Calculated properties

## CH3OH* → CH3O* + H* on acac-precovered Ru(0001) (2.5 acac/nm²), 1.59 nm² cell, acac: acetylacetonate
RPBE//rev-vdW-DF2 results
remark: the clean surface's cell may differ in width
transition-state energy relative to that on the clean surface, both referenced to the gas phase: 0.96 eV

## H2* → 2 H* on NH-precovered Rh(111) (7.9 NH/nm²), slab area 1.01 × 10⁻¹⁴ cm² per cell
optB88-vdW//rev-vdW-DF2 results
remark: the same calculation in rev-vdW-DF2 missed its lab check on clean surfaces' barriers; the layer rearranges into a higher form than its reference, and a lower one may exist; it binds differently on the clean surface
transition-state energy relative to that on the clean surface, both referenced to the gas phase: 0.71 eV

## HI(ads) → H(ads) + I(ads) over Mo(110) at 2.9 nm⁻² (CH3)3CN precoverage, slab area 1.75 × 10⁻¹⁴ cm² per cell
optB88-vdW//rev-vdW-DF2 results
remark: the same calculation in rev-vdW-DF2 missed its lab check on clean surfaces' barriers; the clean surface was searched harder than the layer; the saddle is mainly another motion than the bond's breaking; the clean surface's cell may differ in width; the clean surface's value is doubtful
transition-state energy relative to that on the clean surface, both referenced to the gas phase: 0.33 eV